Computed values

HSE06-D3(BJ)//r2SCAN+rVV10 with a ωB97M-V cluster correction gives the reaction O-BCl2* + H2 → O-BHCl* + HCl (co-reactant's ligand exchange; following O-H* + BCl3 → O-BCl2* + HCl; the grafted B is bonded to one O of the surface) on (101) surface of α-cristobalite SiO2 with 4.9 Q³ silanols per nm² (cell area 1.63 nm²) (remark: not checked against measurements) a pre-reaction adsorption energy (negative = energetically favorable) of -0.09 eV, a reaction energy after byproduct desorption, relative to the separated reactants of 0.61 eV, a reaction energy ΔEr before product desorption, referenced to the separated reactants of 0.17 eV and a desorption energy of the gas-phase product of 0.44 eV.